Simulation summary

Mg$_{5}$P$_{2}$Te$_{2}$ in #115 by r2SCAN+rVV10 -> volume 27 Å³ per atom
LiSrP in P-6m2 by r2SCAN -> volume 23 Å³ per atom
PtCa$_{2}$GeP$_{4}$ in #1 by r2SCAN -> volume 21 Å³ per atom
BaHfSeS2 in Pnma by r2SCAN+rVV10 -> volume 25 Å³ per atom